DFT results

compound & system & method & energy relative to the diamond structure [meV/atom] \\
\hline
2H-Ge & relaxed from the hexagonal diamond structure & RPA@r²SCAN & 17.61 \\